First-principles data

r²SCAN+rVV10 gives AuGaSe2 in Cc a phonon contribution to the Helmholtz free energy (T = 50 K) of 25 meV atom⁻¹, a phonon contribution to the Helmholtz free energy (T = 100 K) of 18 meV atom⁻¹, a phonon contribution to the Helmholtz free energy (T = 200 K) of -8 meV atom⁻¹, a phonon contribution to the Helmholtz free energy (T = 298 K) of -45 meV atom⁻¹, a phonon contribution to the Helmholtz free energy (T = 600 K) of -203 meV atom⁻¹ and a phonon contribution to the Helmholtz free energy (T = 1000 K) of -471 meV atom⁻¹.